{"formula": "interstitial N atom at the 3C-SiC(111)/tetragonal WSi2(110) coincidence interface with Si termination on the SiC side", "case": "0.71 nm² of interface per solute atom, surface cell ratio 4:9, relative rotation 0.2°, residual SiC strain -1.7% / -2.5%", "xc": "GGA-PBEsol", "remark": "the same calculation in r2SCAN missed its lab check; an idealized interface, with no sites tried inside the SiC", "Rice-Wang change in the work of separation per solute atom (negative if embrittling) (solute on the WSi2 fracture surface) [eV]": -0.57}
{"formula": "S substituting for Co at the coincidence interface of B20 CoSi(001) with two sheets of graphene", "case": "solute density one per 0.77 nm², 4:15 coincidence cell, 15° rotation, graphene strained by 0.8% and -3%", "xc": "r²SCAN+rVV10", "remark": "the same calculation in r2SCAN missed its lab check; an idealized interface, with no sites tried inside the graphene; may not be fully relaxed; the host has moments that may be an artifact; the interface was relaxed in a higher electronic state; a lower, rearranged form isn't counted", "Rice-Wang change in the work of separation per solute atom (negative if embrittling) (solute on the CoSi fracture surface) [eV]": -0.82, "change in the work of separation per area (solute on the CoSi fracture surface) [J/m²]": -0.17}
{"formula": "S segregated at the Σ5 (210)[001] symmetric tilt grain boundary in bcc Mo", "case": "Γ = 1/0.89 atoms/nm²", "xc": "GGA-PBEsol", "remark": "only its sign in r2SCAN was checked against measurements", "Rice-Wang change in the work of separation per solute atom (negative if embrittling) (solute at its most stable site on either fracture surface) [eV]": -2.04}
{"formula": "N at the coincidence interface of Ru(0001) with N-terminated wurtzite AlN(000-1)", "case": "0.76 nm² of interface per solute atom, surface cell ratio 4:3, relative rotation 30°, residual AlN strain 0.5% / 0.5%", "xc": "RPBE", "remark": "the same calculation in r2SCAN missed its lab check; an idealized interface, with no sites tried inside the AlN", "Rice-Wang change in the work of separation per solute atom (negative if embrittling) (solute on the Ru fracture surface) [eV]": -2.41}
{"formula": "P in place of Ru at the RuAl(110) / TiN(111) (Ti-terminated) coincidence interface", "case": "1.64 nm² of interface per solute atom, surface cell ratio 13:21, relative rotation 11.3°, residual TiN strain 1.7% / -1.2%", "xc": "GGA-PBEsol", "remark": "the same calculation in r2SCAN missed its lab check; an idealized interface, with no sites tried inside the TiN; a lower, rearranged form isn't counted; the conductor would break within itself first", "Rice-Wang change in the work of separation per solute atom (negative if embrittling) (solute on the TiN fracture surface) [eV]": -1.64}
{"formula": "oxygen at the coincidence interface joining Cu(111) to a graphene bilayer", "case": "solute density one per 0.66 nm², 12:13 coincidence cell, 16.1° rotation, graphene strained by -1.5% and -1.5%", "xc": "r²SCAN+rVV10", "remark": "the same calculation in r2SCAN missed its lab check; an idealized interface, with no sites tried inside the graphene", "Rice-Wang change in the work of separation per solute atom (negative if embrittling) (solute on the graphene fracture surface) [eV]": 2.88, "change in the work of separation per area (solute on the graphene fracture surface) [J/m²]": 0.70}
{"formula": "hydrogen interstitial impurity at the (110) twin interface in MnP-type NiSi", "case": "Γ = 1/0.68 atoms/nm²", "xc": "GGA-PBEsol", "remark": "not checked against measurements; the fracture surfaces are metastable", "Rice-Wang change in the work of separation per solute atom (negative if embrittling) (solute at its most stable site on either fracture surface) [eV]": -1.24}
{"formula": "Cu-doped Σ7 (0001) twist grain boundary in hcp Ru", "case": "Γ = 1/1.33 atoms/nm²", "xc": "r²SCAN", "remark": "only its sign was checked against measurements", "Rice-Wang change in the work of separation per solute atom (negative if embrittling) (solute at its most stable site on either fracture surface) [eV]": -0.29, "change in the work of separation per area (solute at its most stable site on either fracture surface) [J/m²]": -0.03}
{"formula": "germanium impurity at the CSL Σ5 (310)[001] symmetric tilt boundary in fcc copper", "case": "Γ = 1/0.81 atoms/nm²", "xc": "r²SCAN", "remark": "only its sign was checked against measurements", "Rice-Wang change in the work of separation per solute atom (negative if embrittling) (solute left where the cleavage finds it) [eV]": -0.56, "change in the work of separation per area (solute left where the cleavage finds it) [J/m²]": -0.11}
{"formula": "interfacial hydrogen interstitial in coincidence-matched Al3Sc(111)/Ru(0001)", "case": "interfacial solute density of one atom per 0.87 nm², 3:13 surface cells in coincidence at 16.1°, ruthenium layer strained by 2.7% and 2.7%", "xc": "RPBE", "remark": "the same calculation in r2SCAN missed its lab check; an idealized interface, with no sites tried inside the Ru; the conductor would break within itself first", "Rice-Wang change in the work of separation per solute atom (negative if embrittling) (solute on the Ru fracture surface) [eV]": -0.70}
{"formula": "Cl at the Σ11 (113)[1-10] symmetric tilt grain boundary in fcc Rh", "case": "one solute atom per 0.84 nm²", "xc": "GGA-PBEsol", "remark": "only its sign in r2SCAN was checked against measurements", "Rice-Wang change in the work of separation per solute atom (negative if embrittling) (solute left where the cleavage finds it) [eV]": -3.94}
{"formula": "silicon substituted for aluminum at the (112)[1-10] symmetrical tilt grain boundary in theta-CuAl2", "case": "Γ = 1/0.83 atoms/nm²", "xc": "RPBE", "remark": "not checked against measurements; the fracture surfaces are metastable", "Rice-Wang change in the work of separation per solute atom (negative if embrittling) (solute at its most stable site on either fracture surface) [eV]": -0.67}
{"formula": "Sn-doped Σ7 (321)[-111] symmetric tilt grain boundary in fcc Au", "case": "Γ = 1/0.95 atoms/nm²", "xc": "GGA-PBEsol", "remark": "only its sign in r2SCAN was checked against measurements", "Rice-Wang change in the work of separation per solute atom (negative if embrittling) (solute left where the cleavage finds it) [eV]": -0.37}
{"formula": "interstitial O at the coincidence interface of RuAl(110) with Si-terminated 3C-SiC(111)", "case": "one solute atom per 1.64 nm², matched at 13:20 surface cells, rotated by 16.1°, SiC strained by 0.8% and -1.3%", "xc": "RPBE", "remark": "the same calculation in r2SCAN missed its lab check; an idealized interface, with no sites tried inside the SiC; includes a transfer of charge that parted faces wouldn't have", "Rice-Wang change in the work of separation per solute atom (negative if embrittling) (solute on the SiC fracture surface) [eV]": -0.84}
{"formula": "Si at the Σ3 symmetric tilt boundary with (111) boundary plane and [1-10] tilt axis in fcc Al", "case": "Γ = 1/0.83 atoms/nm²", "xc": "r²SCAN", "remark": "only its sign was checked against measurements", "Rice-Wang change in the work of separation per solute atom (negative if embrittling) (solute at its most stable site on either fracture surface) [eV]": -0.10, "change in the work of separation per area (solute at its most stable site on either fracture surface) [J/m²]": -0.02}
{"formula": "Al substituting for Si at the Σ9 (221)[1-10] symmetric tilt grain boundary in fluorite CoSi2", "case": "Γ = 1/1.27 atoms/nm²", "xc": "GGA-PBEsol", "remark": "not checked against measurements", "Rice-Wang change in the work of separation per solute atom (negative if embrittling) (solute left where the cleavage finds it) [eV]": 0.28}
{"formula": "Cl substituting for Al at the Σ3 (111)[1-10] symmetric tilt grain boundary in RuAl with the CsCl structure", "case": "Γ = 1/0.62 atoms/nm²", "xc": "r²SCAN", "remark": "not checked against measurements; the fracture surfaces are metastable", "Rice-Wang change in the work of separation per solute atom (negative if embrittling) (solute at its most stable site on either fracture surface) [eV]": -4.12, "change in the work of separation per area (solute at its most stable site on either fracture surface) [J/m²]": -1.07, "free-surface segregation energy from a substitutional site in bulk RuAl (negative if bound) (solute at its most stable site on either fracture surface) [eV]": -5.13}
{"formula": "S replacing Al at the coincidence heterointerface of IrAl(110) and the Ta-terminated (0001) face of WC-prototype TaN", "case": "1.14 nm² of interface per solute atom, surface cell ratio 9:16, relative rotation 5.9°, residual TaN strain -0.4% / -4.2%", "xc": "RPBE", "remark": "the same calculation in r2SCAN missed its lab check; an idealized interface, with no sites tried inside the TaN; the conductor would break within itself first", "Rice-Wang change in the work of separation per solute atom (negative if embrittling) (solute on the IrAl fracture surface) [eV]": -1.11}
{"formula": "thorium impurity at the CSL Σ5 (310)[001] symmetric tilt boundary in fcc iridium", "case": "Γ = 1/0.94 atoms/nm²", "xc": "RPBE", "remark": "only its sign in r2SCAN was checked against measurements", "Rice-Wang change in the work of separation per solute atom (negative if embrittling) (solute left where the cleavage finds it) [eV]": -0.82}
{"formula": "carbon substituted for silicon at the Σ11 (113)[1-10] symmetrical tilt grain boundary in fluorite-structured NiSi2", "case": "Γ = 1/0.72 atoms/nm²", "xc": "r²SCAN", "remark": "not checked against measurements", "Rice-Wang change in the work of separation per solute atom (negative if embrittling) (solute at its most stable site on either fracture surface) [eV]": 0.77, "change in the work of separation per area (solute at its most stable site on either fracture surface) [J/m²]": 0.17, "free-surface segregation energy from a substitutional site in bulk NiSi2 (negative if bound) (solute at its most stable site on either fracture surface) [eV]": -1.13}
{"formula": "B replacing Si at the (103)[010] STGB in C11b WSi2", "case": "Γ = 1/1.00 atoms/nm²", "xc": "r²SCAN", "remark": "not checked against measurements", "Rice-Wang change in the work of separation per solute atom (negative if embrittling) (solute at its most stable site on either fracture surface) [eV]": -0.30, "change in the work of separation per area (solute at its most stable site on either fracture surface) [J/m²]": -0.05, "free-surface segregation energy from a substitutional site in bulk WSi2 (negative if bound) (solute at its most stable site on either fracture surface) [eV]": -0.62}
{"formula": "O-segregated Rh(111)/TiN(001) coincidence interface", "case": "1.00 nm² of interface per solute atom, surface cell ratio 16:11, relative rotation 4.3°, residual TiN strain 2.4% / -0.8%", "xc": "r²SCAN", "remark": "this method missed its lab check; an idealized interface, with no sites tried inside the TiN; the host has moments that may be an artifact", "Rice-Wang change in the work of separation per solute atom (negative if embrittling) (solute on the TiN fracture surface) [eV]": -2.12, "change in the work of separation per area (solute on the TiN fracture surface) [J/m²]": -0.34}
{"formula": "interstitial H at the metastable form of the coincidence interface of IrAl(110) with O-terminated α-quartz SiO2(0001)", "case": "one solute atom per 1.27 nm², matched at 10:6 surface cells, rotated by 0°, SiO2 strained by 1.4% and -0.6%", "xc": "GGA-PBEsol", "remark": "the same calculation in r2SCAN missed its lab check; an idealized interface, with no sites tried inside the SiO2; the partner has distorted; the clean interface may be only metastable; the conductor would break within itself first; the fracture surfaces are metastable; the bare oxygen-rich face may have a lower form", "Rice-Wang change in the work of separation per solute atom (negative if embrittling) (solute on the IrAl fracture surface) [eV]": 0.25}
{"formula": "interstitial O at the (211) twin boundary in C11b MoSi2", "case": "one solute atom per 0.85 nm²", "xc": "GGA-PBEsol", "remark": "not checked against measurements", "Rice-Wang change in the work of separation per solute atom (negative if embrittling) (solute at its most stable site on either fracture surface) [eV]": -3.00}
{"formula": "Ag at the coincidence interface of Cu(111) with Ta-terminated trigonal Ta2N(0001)", "case": "one solute atom per 0.72 nm², matched at 13:9 surface cells, rotated by 13.9°, Ta2N strained by -1.2% and -1.2%", "xc": "RPBE", "remark": "the same calculation in r2SCAN missed its lab check; an idealized interface, with no sites tried inside the Ta2N; the conductor would break within itself first", "Rice-Wang change in the work of separation per solute atom (negative if embrittling) (solute on the Cu fracture surface) [eV]": -0.30}
{"formula": "gallium impurity at the CSL Σ5 (310)[001] symmetric tilt boundary in fcc silver", "case": "Γ = 1/1.07 atoms/nm²", "xc": "r²SCAN", "remark": "only its sign was checked against measurements", "Rice-Wang change in the work of separation per solute atom (negative if embrittling) (solute left where the cleavage finds it) [eV]": 0.03, "change in the work of separation per area (solute left where the cleavage finds it) [J/m²]": 0.00}
{"formula": "S substituting for Mo at the coincidence interface of tetragonal MoSi2(110) with Ti(0001)", "case": "interfacial solute density of one atom per 0.71 nm², 4:9 surface cells in coincidence at 0.1°, titanium layer strained by 2.8% and 2.5%", "xc": "r²SCAN", "remark": "this method missed its lab check; an idealized interface, with no sites tried inside the Ti; the conductor would break within itself first", "Rice-Wang change in the work of separation per solute atom (negative if embrittling) (solute on the MoSi2 fracture surface) [eV]": -1.15, "change in the work of separation per area (solute on the MoSi2 fracture surface) [J/m²]": -0.26}
{"formula": "H interstitial at the Σ5 (310)[001] symmetric tilt grain boundary in CsCl-type IrAl", "case": "Γ = 1/0.85 atoms/nm²", "xc": "GGA-PBEsol", "remark": "not checked against measurements", "Rice-Wang change in the work of separation per solute atom (negative if embrittling) (solute at its most stable site on either fracture surface) [eV]": -0.87}
{"formula": "Ti at the coincidence interface of Cu(111) with O-terminated α-quartz SiO2(0001)", "case": "one solute atom per 0.66 nm², matched at 4:1 surface cells, rotated by 0°, SiO2 strained by 2.8% and 2.8%", "xc": "RPBE", "remark": "the same calculation in r2SCAN missed its lab check; an idealized interface, with no sites tried inside the SiO2; the conductor would break within itself first; the bare oxygen-rich face may have a lower form", "Rice-Wang change in the work of separation per solute atom (negative if embrittling) (solute on the Cu fracture surface) [eV]": 2.41}
{"formula": "interfacial Ti in the Mo(110)/SiO2(0001) coincidence interface (crystalline SiO2, α-quartz structure, O-terminated)", "case": "1.19 nm² of interface per solute atom, surface cell ratio 17:6, relative rotation 4.7°, residual SiO2 strain -0.9% / -4.3%", "xc": "GGA-PBEsol", "remark": "the same calculation in r2SCAN missed its lab check; an idealized interface, with no sites tried inside the SiO2; the partner has distorted; the conductor would break within itself first; the fracture surfaces are metastable; the bare oxygen-rich face may have a lower form", "Rice-Wang change in the work of separation per solute atom (negative if embrittling) (solute on the Mo fracture surface) [eV]": 0.73}
{"formula": "interstitial C at the coincidence interface of Al-terminated θ-CuAl2(001) with two sheets of graphene", "case": "solute density one per 1.08 nm², 3:20 coincidence cell, 15° rotation, graphene strained by 3.5% and -0.4%", "xc": "RPBE+D4", "remark": "the same calculation in r2SCAN missed its lab check; an idealized interface, with no sites tried inside the graphene", "Rice-Wang change in the work of separation per solute atom (negative if embrittling) (solute on the CuAl2 fracture surface) [eV]": 0.02}
{"formula": "P substituting for Al at the Σ7 (321)[-111] symmetric tilt grain boundary in CsCl-type NiAl", "case": "one solute atom per 0.92 nm²", "xc": "RPBE", "remark": "not checked against measurements", "Rice-Wang change in the work of separation per solute atom (negative if embrittling) (solute left where the cleavage finds it) [eV]": -0.23}